DFT results

crystal; symmetry; system; functional; result
Zr2TiNbN4; P-6m2; -; optB88-vdW; electronic DOS in a window of about ±0.4 eV centered on the Fermi energy 0.387 states/eV per atom
Ca2RuRh3Si4; P-4m2; neutral native Rh interstitial (Rh_i), supercell of 30 atoms; DFT-PBEsol; electronic DOS in a window of about ±0.4 eV centered on the Fermi energy 0.390 states/eV per atom
TiTaNb2N4; P4mm; -; DFT (LDA); electronic DOS in a window of about ±0.4 eV centered on the Fermi energy 0.437 states/eV per atom
Sc4Rh2PdZn; R-3m; -; DFT-HSE06; electronic DOS in a window of about ±0.4 eV centered on the Fermi energy 0.448 states/eV per atom
CaCu3Se3; R-3; Mg substitutional on Ca (Mg_Ca), 1/4 substitution; vdW-DF2; electronic DOS in a window of about ±0.4 eV centered on the Fermi energy 0.604 states/eV per atom
Sc4AgZnGa2; R-3m; -; HISS; electronic DOS in a window of about ±0.4 eV centered on the Fermi energy 0.445 states/eV per atom
ZrAu3Al2; P63/mmc; -; DFT-r2SCAN; electronic DOS in a window of about ±0.4 eV centered on the Fermi energy 0.402 states/eV per atom
Pt8Te7Se; R3m; -; rev-vdW-DF2; "electronic DOS in a window of about ±0.4 eV centered on the Fermi energy 0.482 states/eV per atom; mixing enthalpy with respect to R-3m PtTe and R-3m PtSe 1.703 meV/atom"
Hf2ScNb5C8; P1; close pair; DFT-PBEsol; "electronic DOS in a window of about ±0.4 eV centered on the Fermi energy 0.294 states/eV per atom; pair interaction energy (negative = attractive) -0.096 eV"
SrYO; P-1; neutral O vacancy (site 1 of 2), 36-atom cell; DFT-HSE06; electronic DOS in a window of about ±0.4 eV centered on the Fermi energy 0.598 states/eV per atom
CaPd2Ga3; P6/mmm; -; SG4; electronic DOS in a window of about ±0.4 eV centered on the Fermi energy 0.435 states/eV per atom
LuScGe2; Pm; -; SCAN; electronic DOS in a window of about ±0.4 eV centered on the Fermi energy 0.455 states/eV per atom